Computed values

Ba3SrFe2O9 [P-3m1] by r2SCAN -> theoretical band gap E_g 1.28 eV
V3WNi3Si5 [R3m] by MACE-MPA-0 (machine-learned potential) -> shear modulus (VRH average) 39.10 GPa, Hill Young's modulus E_H 107.8 GPa, second-order elastic constant C11 164.6 GPa, second-order elastic constant C12 121.8 GPa, second-order elastic constant C13 135.9 GPa, second-order elastic constant C33 255.1 GPa
TiAuF6 [Fm-3m] by LDA (remark: doubtful: it includes the strain energy of another functional's geometry) -> enthalpy of formation -2.48 eV/atom
MnAgIn2Te4 [I-42m], +3% biaxial strain in the (001) plane by PBEsol+DMFT -> largest persistent d-electron local moment in the paramagnet 4.005 Bohr magnetons, largest instantaneous d-shell magnetic moment 4.069 Bohr magnetons
C4H12F4O2Se2Sn2 [P-1], at 1 GPa by HSE06+D3(BJ) -> theoretical band gap E_g 4.70 eV
Hg3SiS2F6 [P-3m1] by DD-r2SCANH -> theoretical E_g (direct) 5.905 eV
Be4CdSe5 [P3m1] by SevenNet-0 (machine-learned potential) (remark: without LO-TO splitting) -> highest phonon wavenumber at q = 0 (without LO–TO splitting) 512 1/cm
Nb8Re [I4/mmm], at 8 GPa by HSE06 -> electronic density of states near the Fermi level (within about 0.2 eV) 0.899 states/eV per atom
PbSi5Se8 [C2/m] by PET-MAD-S 1.6 (machine-learned potential) (remark: doubtful: it includes the strain energy of another functional's geometry) -> enthalpy of formation -0.15 eV/atom
TiPt2Al [P4/mmm], -2% biaxial strain in the (001) plane by r2SCAN -> lowest optical-branch frequency at the BZ center (negative for an imaginary mode) 79.17 1/cm
Cu2MoSe4 [Ama2] by rev-vdW-DF2 -> enthalpy of formation -0.13 eV/atom
Ti3V2Hf3 [Immm], at 8 GPa by r2SCAN -> volume 16.9 Å3/atom
HfZrTiSe6 [Cm] by PBEsol -> electronic density of states near the Fermi level (within about 0.2 eV) 0.132 states/eV per atom
Cs2KRbMg2Cd2Sb4 [Fmm2], +2.4% uniaxial strain along [100] by PBEsol -> volume 34.4 Å3/atom
Ni4Ru3Al [Pmmm], +1.5% biaxial strain in the (001) plane, other dimensions held by WC -> theoretical band gap E_g 0.00 eV
RhNiAgIr3 [Amm2] by SCAN (remark: doubtful: it includes the strain energy of another functional's geometry) -> enthalpy of formation 0.43 eV/atom